With r2SCAN+U, we obtain for LiAg<sub>3</sub>Ni<sub>2</sub>O<sub>6</sub> in C2/m a modulus of rigidity of 47 GPa and a modulus of elasticity in tension of 129 GPa.
Calculations on FeCoP2 in Pmn21 with r2SCAN meta-GGA yield a mean atomic volume of 11.2 Å3/atom.
Calculations on SrMg<sub>2</sub>Cd<sub>3</sub> in P6/mmm with r2SCAN meta-GGA yield a total magnetic moment per atom of 0.00 μB/atom.
With r2SCAN meta-GGA, we obtain for the (010) surface of Zn(OH)2·H2O in P1 (remark: may be polar) a surface energy σ of 0.91 J m-2.